Computed values

Crystal; Space group; System; Method; Remark; Result
ordered Ga0.25Al0.75N; P3m1; uniaxial ε_[0001] = +1.6%, ε_⊥ = 0; PBEsol; without LO-TO splitting; highest-frequency Γ mode without LO–TO splitting 789 1/cm
AlBN2; R3m; +2% biaxial strain in the (0001) plane; PBEsol; doubtful; hole effective mass m_h* harmonically averaged over directions 0.658 m0
Na2Si2O5; Ccc2; -0.5% (001) biaxial strain; HSE06@PBE; -; computed min. direct gap 6.413 eV
Ti2VCu3; P3m1; under 8 GPa pressure; AM05; -; average volume per atom 12.6 Å^3/atom
TaNb2N3; Cm; -; PBE; -; average volume per atom 11.0 Å^3/atom
Cd4HgSSe4; R3m; under 6 GPa pressure; PBEsol; -; "lattice parameter a 4.152 Å; c lattice constant 50.80 Å; crystal density 6.558 g/cm3; average nearest-neighbor distance 2.530 Å; d_min(Se–first shell) 2.552 Å; distance from selenium to the furthest atom in its first coordination sphere 2.569 Å"
ordered MoS1.5Se0.5; P3m1; -; GFN1-xTB (tight binding); doubtful: it relaxed to a cell whose proportions differ from the given one's by over 8%; average volume per atom 18.5 Å^3/atom
ordered Si0.5Sn0.5; Pm-3m; under 2 GPa pressure; r2SCAN; -; average volume per atom 20.4 Å^3/atom